Calculated properties

| compound | case | functional | mean bond length ⟨d(W–Cl)⟩ [Å] | mean bond length ⟨d(W–N)⟩ [Å] | nearest C–H distance between neighboring molecules [Å] | closest intermolecular H···H contact [Å] | nearest Cl–H distance between neighboring molecules [Å] |
|---|---|---|---|---|---|---|---|
| solid W(C11H19N2)2(NtBu)Cl2 (C11H19N2 has SMILES CC(C)(C)c1cc(C(C)(C)C)[n-]n1) | molecular crystal (hypothetical), prototype: Mo analogue, space group: P21/c, f.u. per primitive cell: 4, disorder: approximated by an ordered model | rev-vdW-DF2 | 2.420 | 2.031 | 2.71 | 2.15 | 2.90 |